Formula, Symmetry, Case, Theory, Share of the heat-carrying phonons' scattering that is by four-phonon collisions at 300 K by the Boltzmann equation in HSE06 [%], Free path beyond which half of the heat is carried at 300 K by the Boltzmann equation in HSE06 [nm]
orthorhombic Gd2TiO5, -, temperature: 300, HSE06, 3.5, 67.6
In2GeTe, #122, temperature: 300, HSE06, 19.0, 96.7
huebnerite MnWO4, -, temperature: 300, HSE06, 6.9, 12.8
CuNbO3F, P-1, temperature: 300, HSE06, 13.5, 23.8